First-principles data

With r²SCAN, we obtain for Si substituting for Al at the Σ7 (321)[-111] symmetric tilt grain boundary in CsCl-type NiAl (optimal segregation site, A = 0.92 nm² per solute atom) a minimum Si-Ni distance from the solute of 2.29 Å, a minimum Si-Al distance from the solute of 2.64 Å, an atoms-in-molecules (AIM) charge of the Si solute atom of -0.06 e and an atomic volume of the Si solute (Voronoi) of 10.7 Å³. Calculations on substitutional Si on Ni sites at the NiAl(110)/TaN(0001) interface (WC-type TaN, Ta-terminated) (most energetically favourable site, 1 impurity atom per 1.51 nm², cell matching 13:20, misorientation 16.1°, strain on TaN 1.5%/-0.6%) with r²SCAN (remark: an idealized interface, with no sites tried inside the TaN) yield a minimum Si-Ni distance from the solute of 2.35 Å, a minimum Si-Al distance from the solute of 2.54 Å, a minimum Si-Ta distance from the solute of 2.55 Å and an atomic volume of the Si solute (Voronoi) of 13.4 Å³.